single Mo adatom at a close-packed step on the Cu(100) surface by transition-state theory on PBEsol with r²SCAN+rVV10's prefactor (remark: the same calculation in r2SCAN+rVV10 missed its lab check on barriers; the adatom is metastable, as it's lower once it enters or rearranges the surface) => jump rate per path over the step edge to the lower terrace at 25 °C 3e-06 s⁻¹, jump rate per path over the step edge to the lower terrace at 100 °C 0.013 s⁻¹, jump rate per path over the step edge to the lower terrace at 250 °C 170 s⁻¹, jump rate per path over the step edge to the lower terrace at 400 °C 34000 s⁻¹